{"formula": "a-SiO₂ slab with 4.1 surface OH per nm²", "case": "(benzene)(1,3-cyclohexadiene)ruthenium adsorbed on a full inhibitor layer of bis(dimethylamino)dimethylsilane (bound by SiMe2(NMe2)2 + H* → SiC4H12N* + C2H7N; 2.1 per nm²), less one molecule per cell,, surface cell area 1.45 nm², p = 10 Pa", "xc": "transition-state theory on HSE06-D3(BJ)//r2SCAN+rVV10", "remark": "not checked against measurements; one patch of a glass that a learned potential made; the reference layer relaxed to a lower form; the slab has a lower form; with estimated vibrations", "log10 θ_mol,eq (fractional, non-reactive) at 250 °C": -6.2}
{"formula": "a-Al₂O₃ slab with 7.2 surface OH per nm²", "case": "dichlorobis(cyclopentadienyl)hafnium adsorbed, surface cell area 1.11 nm², p = 10 Pa", "xc": "transition-state theory on rev-vdW-DF2//r2SCAN+rVV10", "remark": "not checked against measurements; one patch of a glass that a learned potential made; the slab has a lower form", "log10 θ_mol,eq (fractional, non-reactive) at 250 °C": -4.0}
{"formula": "bare Ru(0001) slab", "case": "(benzene)(1,3-cyclohexadiene)ruthenium adsorbed on a full inhibitor layer of aniline (bound by aniline → C6H6N* + ½ H2; 1.9 per nm²), less one molecule per cell,, surface cell area 1.57 nm², p = 10 Pa", "xc": "transition-state theory on r2SCAN+rVV10", "remark": "not checked against measurements; with estimated vibrations", "log10 θ_mol,eq (fractional, non-reactive) at 250 °C": 0.0}
{"formula": "clean TiN (100) facet", "case": "TiCl4 adsorbed on a full inhibitor layer of acetic acid (bound by AcOH → C2H3O2* + ½ H2; 5.6 per nm²), surface cell area 1.78 nm², p = 10 Pa", "xc": "transition-state theory on r2SCAN+rVV10", "remark": "not checked against measurements; the adsorbed precursor is ionized, so this holds only at about one per cell; with estimated vibrations", "log10 θ_mol,eq (fractional, non-reactive) at 250 °C": -5.6}
{"formula": "bare W(110) slab", "case": "H2O adsorbed on a full inhibitor layer of acetic acid (bound by AcOH → C2H3O2* + ½ H2; 7.4 per nm²), surface cell area 1.48 nm², p = 10 Pa", "xc": "transition-state theory on rev-vdW-DF2//r2SCAN+rVV10", "remark": "r2SCAN+rVV10 missed its lab check on layers' densities and losses", "log10 θ_mol,eq (fractional, non-reactive) at 250 °C": -10.6}
{"formula": "amorphous Si₃N₄ film surface with NH₂ and NH site densities of 4.3 and 4.3 nm⁻², respectively", "case": "Si2Cl6 adsorbed, surface cell area 1.16 nm², p = 10 Pa", "xc": "transition-state theory on r2SCAN+rVV10", "remark": "not checked against measurements; includes a surface proton's move; one patch of a glass that a learned potential made; the slab has a lower form", "log10 θ_mol,eq (fractional, non-reactive) at 250 °C": -4.0}
{"formula": "amorphous HfO2 with 6.7 OH per nm², carrying the product of O-H* + RuO4 → O-RuO3(OH)*", "case": "H2 adsorbed, surface cell area 1.19 nm², p = 10 Pa", "xc": "transition-state theory on optB88-vdW//r2SCAN+rVV10", "remark": "not checked against measurements; one patch of a glass that a learned potential made", "log10 θ_mol,eq (fractional, non-reactive) at 250 °C": -6.9}
{"formula": "bare Cu(111) slab", "case": "tricarbonyl(2,3-dimethylbutadiene)ruthenium adsorbed on a full inhibitor layer of acetic acid (bound by AcOH → C2H3O2* + ½ H2; 6.7 per nm²), less one molecule per cell,, surface cell area 1.48 nm², p = 10 Pa", "xc": "transition-state theory on r2SCAN+rVV10", "remark": "not checked against measurements; the inhibitors move aside, over an unknown barrier; with estimated vibrations", "log10 θ_mol,eq (fractional, non-reactive) at 250 °C": -9.3}
{"formula": "bare Mo(110) slab", "case": "tricarbonyl(cycloheptatriene)molybdenum adsorbed on a full inhibitor layer of ethanol (bound by EtOH → C2H5O* + ½ H2; 5.9 per nm²), less one molecule per cell,, surface cell area 1.54 nm², p = 10 Pa", "xc": "transition-state theory on optB88-vdW//r2SCAN+rVV10", "remark": "not checked against measurements; it binds more strongly between the inhibitors; the reference layer relaxed to a lower form; with estimated vibrations", "log10 θ_mol,eq (fractional, non-reactive) at 250 °C": -8.0}